Relaxed structures from a DFT study of CH3CH2OH adsorbed on Mo(110) precovered with 1.7 C6H6 per nm²

They can include metastable forms and reference structures, such as a clean host or a free molecule. Learned potentials proposed many of the starting structures, and made any amorphous part.

A slab (C20H24Mo100O), relaxed in rev-vdW-DF2 with the first 50 atoms held:
145
Lattice="13.6343 0 0 -4.5448 12.8545 0 0 0 25" pbc="T T F"
Mo 0 0 6
Mo 2.727 0 6
Mo 5.454 0 6
Mo 8.181 0 6
Mo 10.907 0 6
Mo -0.909 2.571 6
Mo 1.818 2.571 6
Mo 4.545 2.571 6
Mo 7.272 2.571 6
Mo 9.998 2.571 6
Mo -1.818 5.142 6
Mo 0.909 5.142 6
Mo 3.636 5.142 6
Mo 6.363 5.142 6
Mo 9.089 5.142 6
Mo -2.727 7.713 6
Mo 0 7.713 6
Mo 2.727 7.713 6
Mo 5.454 7.713 6
Mo 8.181 7.713 6
Mo -3.636 10.284 6
Mo -0.909 10.284 6
Mo 1.818 10.284 6
Mo 4.545 10.284 6
Mo 7.272 10.284 6
Mo 0.909 1.286 8.226
Mo 3.636 1.286 8.226
Mo 6.363 1.286 8.226
Mo 9.089 1.286 8.226
Mo 11.816 1.286 8.226
Mo 0 3.856 8.226
Mo 2.727 3.856 8.226
Mo 5.454 3.856 8.226
Mo 8.181 3.856 8.226
Mo 10.907 3.856 8.226
Mo -0.909 6.427 8.226
Mo 1.818 6.427 8.226
Mo 4.545 6.427 8.226
Mo 7.272 6.427 8.226
Mo 9.999 6.427 8.226
Mo -1.818 8.998 8.226
Mo 0.909 8.998 8.226
Mo 3.636 8.998 8.226
Mo 6.363 8.998 8.226
Mo 9.089 8.998 8.226
Mo -2.727 11.569 8.226
Mo 0 11.569 8.226
Mo 2.727 11.569 8.226
Mo 5.454 11.569 8.226
Mo 8.181 11.569 8.226
Mo 0.017 0.007 10.447
Mo 4.55 2.563 10.437
Mo 10.002 2.557 10.438
Mo -1.811 5.138 10.439
Mo 6.382 5.148 10.448
Mo 0.898 5.154 10.445
Mo 0.006 7.709 10.437
Mo 8.159 7.714 10.45
Mo 7.28 10.279 10.445
Mo -1.814 12.84 10.447
Mo 5.439 0.002 10.455
Mo 8.165 0.013 10.457
Mo 1.813 2.572 10.476
Mo 7.265 2.586 10.463
Mo 12.711 2.571 10.46
Mo 3.65 5.132 10.461
Mo 9.102 5.126 10.466
Mo 2.734 7.704 10.464
Mo 5.439 7.712 10.462
Mo 10.901 7.715 10.473
Mo -3.638 10.297 10.455
Mo -0.9 10.28 10.461
Mo 1.836 10.271 10.451
Mo 4.561 10.277 10.469
Mo 6.38 12.843 10.469
Mo 0.921 1.264 12.561
Mo 9.114 1.275 12.567
Mo 11.843 1.283 12.591
Mo 8.192 3.82 12.592
Mo 2.712 3.888 12.588
Mo 1.828 6.405 12.582
Mo 4.54 6.427 12.577
Mo 7.277 6.411 12.571
Mo 9.968 6.427 12.578
Mo -1.784 8.992 12.572
Mo 0.894 8.979 12.568
Mo 2.745 11.547 12.57
Mo -2.706 11.558 12.588
Mo 0.031 11.55 12.584
Mo 5.422 11.607 12.607
Mo 3.666 1.272 12.687
Mo 6.389 1.256 12.748
Mo 5.462 3.845 12.679
Mo 10.917 3.855 12.686
Mo -0.891 6.399 12.694
Mo 3.63 8.994 12.682
Mo 6.396 9.01 12.687
Mo 9.14 8.973 12.738
Mo 8.19 11.561 12.678
Mo 0.031 3.833 12.752
C 3.879 3.106 14.609
C 11.077 5.574 14.619
C 6.635 10.796 14.62
C 6.333 2.897 14.85
C 12.097 3.328 14.84
C 9.097 10.615 14.833
C 4.888 0.862 14.901
C 6.215 1.447 14.94
C 3.71 1.676 14.873
H 2.997 3.742 14.853
C 5.17 3.737 14.87
C -0.208 3.923 14.941
C 10.917 4.146 14.875
C -0.105 5.371 14.908
C -1.264 6.21 14.88
H 10.184 6.192 14.865
C 7.679 8.566 14.886
C 9 9.164 14.927
C 6.492 9.363 14.873
H 5.744 11.415 14.875
C 7.923 11.44 14.868
H 2.88 8.048 15.036
O 3.365 8.902 14.993
H 12.001 2.284 15.168
H 7.285 3.334 15.179
H 0.841 5.807 15.248
H 7.593 7.524 15.216
H -3.586 11.063 15.153
H 0.245 12.679 15.24
H 2.79 1.31 15.334
H 10.003 3.765 15.334
H 5.216 4.73 15.32
H -1.226 7.2 15.34
H 5.572 8.971 15.307
H 7.964 12.429 15.326
H 7.023 0.885 15.412
H 0.579 3.355 15.443
H 9.809 8.619 15.419
H 2.811 10.836 15.387
H 0.715 9.486 15.488
C 2.801 9.871 15.925
C 1.401 9.496 16.354
H 1.379 8.506 16.838
H 3.49 9.94 16.784
H 1.022 10.233 17.08

A slab (C20H24Mo100O), relaxed in rev-vdW-DF2 with the first 50 atoms held:
145
Lattice="13.6343 0 0 -4.5448 12.8545 0 0 0 25" pbc="T T F"
Mo 0 0 6
Mo 2.727 0 6
Mo 5.454 0 6
Mo 8.181 0 6
Mo 10.907 0 6
Mo -0.909 2.571 6
Mo 1.818 2.571 6
Mo 4.545 2.571 6
Mo 7.272 2.571 6
Mo 9.998 2.571 6
Mo -1.818 5.142 6
Mo 0.909 5.142 6
Mo 3.636 5.142 6
Mo 6.363 5.142 6
Mo 9.089 5.142 6
Mo -2.727 7.713 6
Mo 0 7.713 6
Mo 2.727 7.713 6
Mo 5.454 7.713 6
Mo 8.181 7.713 6
Mo -3.636 10.284 6
Mo -0.909 10.284 6
Mo 1.818 10.284 6
Mo 4.545 10.284 6
Mo 7.272 10.284 6
Mo 0.909 1.286 8.226
Mo 3.636 1.286 8.226
Mo 6.363 1.286 8.226
Mo 9.089 1.286 8.226
Mo 11.816 1.286 8.226
Mo 0 3.856 8.226
Mo 2.727 3.856 8.226
Mo 5.454 3.856 8.226
Mo 8.181 3.856 8.226
Mo 10.907 3.856 8.226
Mo -0.909 6.427 8.226
Mo 1.818 6.427 8.226
Mo 4.545 6.427 8.226
Mo 7.272 6.427 8.226
Mo 9.999 6.427 8.226
Mo -1.818 8.998 8.226
Mo 0.909 8.998 8.226
Mo 3.636 8.998 8.226
Mo 6.363 8.998 8.226
Mo 9.089 8.998 8.226
Mo -2.727 11.569 8.226
Mo 0 11.569 8.226
Mo 2.727 11.569 8.226
Mo 5.454 11.569 8.226
Mo 8.181 11.569 8.226
Mo 5.454 0.002 10.425
Mo 7.276 2.567 10.434
Mo 12.724 2.56 10.433
Mo 0.913 5.144 10.445
Mo 3.618 5.151 10.44
Mo 9.1 5.151 10.442
Mo 2.732 7.712 10.442
Mo 10.894 7.711 10.441
Mo -0.911 10.278 10.441
Mo 7.282 10.29 10.444
Mo 8.16 0.001 10.454
Mo 10.894 0.017 10.457
Mo 1.797 2.574 10.453
Mo 4.531 2.569 10.479
Mo 9.99 2.59 10.462
Mo -1.809 5.134 10.474
Mo 6.377 5.131 10.453
Mo 0.002 7.711 10.483
Mo 5.451 7.708 10.468
Mo 8.172 7.723 10.473
Mo -3.625 10.27 10.457
Mo 1.823 10.283 10.475
Mo 4.555 10.269 10.456
Mo -4.518 12.84 10.468
Mo -1.793 12.852 10.459
Mo 0.899 1.29 12.582
Mo 3.618 1.273 12.571
Mo 11.829 1.286 12.568
Mo 10.908 3.827 12.584
Mo 5.437 3.873 12.58
Mo -0.97 6.444 12.588
Mo 4.559 6.377 12.55
Mo 7.261 6.437 12.6
Mo 9.988 6.427 12.576
Mo 0.981 8.986 12.594
Mo 3.634 9.033 12.646
Mo 6.375 8.968 12.648
Mo 9.058 9.018 12.592
Mo 2.783 11.56 12.576
Mo 5.49 11.58 12.552
Mo 8.162 11.576 12.583
Mo 6.394 1.274 12.663
Mo 9.113 1.27 12.749
Mo 2.748 3.827 12.75
Mo 0 3.861 12.686
Mo 8.178 3.851 12.687
Mo 1.821 6.398 12.698
Mo -1.815 9.011 12.697
Mo -2.752 11.584 12.746
Mo -0.006 11.566 12.665
C 6.58 3.079 14.607
C 0.166 5.553 14.621
O 5.029 8.873 14.599
C -0.188 9.85 14.615
C 6.413 1.644 14.849
C 1.182 3.305 14.835
H 5.264 7.925 14.795
C -1.214 12.092 14.828
C 7.6 0.836 14.86
C 8.925 1.43 14.938
C 9.032 2.88 14.874
H 5.696 3.709 14.855
C 7.867 3.712 14.88
C 2.515 3.894 14.934
C 0.005 4.125 14.877
C 2.619 5.343 14.908
H -0.726 6.167 14.873
C 1.461 6.185 14.886
C -1.477 9.215 14.885
H 0.705 9.238 14.869
C -2.643 10.047 14.887
C -0.027 11.285 14.855
C -2.541 11.496 14.928
H 3.414 0.285 15.151
H 1.082 2.259 15.156
H 9.979 3.319 15.21
H 10.047 9.609 15.231
H 2.969 12.649 15.196
H 5.507 1.279 15.338
H -0.91 3.743 15.332
H 7.907 4.709 15.323
H 3.564 5.773 15.255
H 0.879 11.661 15.336
H 9.728 0.866 15.416
H 3.298 3.327 15.445
H 1.501 7.159 15.378
H -1.518 8.239 15.371
H 5.159 10.738 15.421
H -3.338 12.063 15.415
C 5.029 9.715 15.808
H 2.882 9.821 15.917
H 5.916 9.44 16.397
C 3.731 9.552 16.565
H 3.59 8.516 16.911
H 3.725 10.212 17.447

A slab (C20H24Mo100O), relaxed in rev-vdW-DF2 with the first 50 atoms held:
145
Lattice="13.6343 0 0 -4.5448 12.8545 0 0 0 25" pbc="T T F"
Mo 0 0 6
Mo 2.727 0 6
Mo 5.454 0 6
Mo 8.181 0 6
Mo 10.907 0 6
Mo -0.909 2.571 6
Mo 1.818 2.571 6
Mo 4.545 2.571 6
Mo 7.272 2.571 6
Mo 9.998 2.571 6
Mo -1.818 5.142 6
Mo 0.909 5.142 6
Mo 3.636 5.142 6
Mo 6.363 5.142 6
Mo 9.089 5.142 6
Mo -2.727 7.713 6
Mo 0 7.713 6
Mo 2.727 7.713 6
Mo 5.454 7.713 6
Mo 8.181 7.713 6
Mo -3.636 10.284 6
Mo -0.909 10.284 6
Mo 1.818 10.284 6
Mo 4.545 10.284 6
Mo 7.272 10.284 6
Mo 0.909 1.286 8.226
Mo 3.636 1.286 8.226
Mo 6.363 1.286 8.226
Mo 9.089 1.286 8.226
Mo 11.816 1.286 8.226
Mo 0 3.856 8.226
Mo 2.727 3.856 8.226
Mo 5.454 3.856 8.226
Mo 8.181 3.856 8.226
Mo 10.907 3.856 8.226
Mo -0.909 6.427 8.226
Mo 1.818 6.427 8.226
Mo 4.545 6.427 8.226
Mo 7.272 6.427 8.226
Mo 9.999 6.427 8.226
Mo -1.818 8.998 8.226
Mo 0.909 8.998 8.226
Mo 3.636 8.998 8.226
Mo 6.363 8.998 8.226
Mo 9.089 8.998 8.226
Mo -2.727 11.569 8.226
Mo 0 11.569 8.226
Mo 2.727 11.569 8.226
Mo 5.454 11.569 8.226
Mo 8.181 11.569 8.226
Mo 4.539 2.571 10.437
Mo 9.999 2.56 10.433
Mo -1.812 5.14 10.431
Mo 6.372 5.154 10.445
Mo 0.002 7.704 10.429
Mo 8.155 7.72 10.447
Mo 1.831 10.274 10.448
Mo 7.278 10.279 10.445
Mo 3.643 12.851 10.434
Mo 0.013 0.012 10.455
Mo 5.445 0.004 10.463
Mo 1.81 2.567 10.475
Mo 7.265 2.577 10.462
Mo 12.71 2.574 10.461
Mo 0.919 5.141 10.469
Mo 3.656 5.137 10.464
Mo 9.096 5.135 10.452
Mo 2.728 7.709 10.47
Mo 5.43 7.712 10.469
Mo 10.9 7.719 10.469
Mo -3.642 10.302 10.456
Mo -0.907 10.282 10.453
Mo 4.558 10.275 10.477
Mo -1.822 12.846 10.452
Mo 6.381 12.847 10.476
Mo 6.425 1.241 12.603
Mo 0.912 1.276 12.571
Mo 9.086 1.288 12.575
Mo 11.839 1.296 12.595
Mo 8.183 3.842 12.58
Mo 1.798 6.437 12.58
Mo 4.518 6.424 12.587
Mo 7.286 6.407 12.566
Mo 9.956 6.428 12.573
Mo -1.788 8.99 12.571
Mo 0.876 8.982 12.564
Mo -2.696 11.554 12.592
Mo 0.023 11.552 12.588
Mo 2.719 11.568 12.59
Mo 5.416 11.62 12.606
Mo 3.655 1.292 12.686
Mo 5.468 3.847 12.665
Mo 0.002 3.859 12.749
Mo 10.896 3.858 12.666
Mo -0.914 6.402 12.693
Mo 3.624 9.006 12.684
Mo 6.386 9.003 12.684
Mo 9.132 8.978 12.739
Mo 8.19 11.565 12.682
Mo 2.724 3.856 12.75
C 5.329 2.109 14.613
C 10.99 5.556 14.614
C 6.634 10.804 14.616
C 11.996 3.307 14.816
C 4.336 4.363 14.833
C 9.092 10.605 14.841
C 4.034 1.482 14.867
H 6.215 1.478 14.859
C 2.88 2.333 14.872
C 5.504 3.535 14.862
C 3 3.783 14.926
C -0.304 3.895 14.926
C 10.823 4.13 14.863
C -0.194 5.344 14.894
C -1.35 6.191 14.866
H 10.096 6.175 14.854
H 2.546 8.277 14.854
C 7.659 8.565 14.882
C 8.985 9.154 14.928
C 6.477 9.37 14.869
H 5.748 11.432 14.869
C 7.924 11.437 14.872
O 3.313 8.891 15.002
H 11.896 2.261 15.142
H 1.937 1.896 15.221
H 4.436 5.408 15.159
H 7.567 7.525 15.214
H -3.589 11.046 15.164
H 3.988 0.499 15.34
H 9.896 3.745 15.292
H 6.433 3.908 15.297
H 0.743 5.783 15.254
H -1.309 7.172 15.346
H 5.56 8.982 15.313
H 2.232 10.652 15.333
H 7.97 12.426 15.332
H 9.789 8.604 15.421
H 0.451 3.329 15.475
H 2.243 4.35 15.469
C 2.908 9.973 15.888
H 3.834 10.52 16.116
H 1.316 8.89 16.876
C 2.244 9.425 17.134
H 2.911 8.736 17.671
H 1.978 10.251 17.809
